When AlGa₅P₂As₄ in Pmm2 (+3.6% [010]/[001] shear strain) is calculated with PBEsol, the electron effective mass m* is 0.07 m_e.
We ran rev-vdW-DF2 on SiCl₃At in Pmn2₁ (lattice fixed to that of SiBr₃At) and found that its electron effective mass m* is 0.74 m_e.
When LiNaAl2Se4 in I-42m (on the lattice of LiAgAl2Se4) is calculated with PBEsol, the electron effective mass m* is 0.22 m_e.
We ran r2SCAN on Ag₃POS₃ in Cm and found that its electron effective mass m* is 0.29 m_e.
When Nb₂O₅ in Pmma is calculated with PBEsol, the electron effective mass m* is 0.52 m_e. In the lab, Nb2O5 (phase not stated) shows an electron mass of 3 m_e (density-of-states).
When Mg₂SrP₂ in I4/mmm (lattice fixed to that of BaMg₂P₂) is calculated with r2SCAN, the electron effective mass m* is 0.31 m_e.
We ran HSE06 on In2Ga3P5 in Imm2 (+0.8% biaxial strain in the (100) plane) and found that its electron effective mass m* is 0.11 m_e.
We ran r2SCAN+D3(BJ) on FeTeCl₇ in P1 (8 GPa) (remark: doubtful) and found that its electron effective mass m* is 3.65 m_e.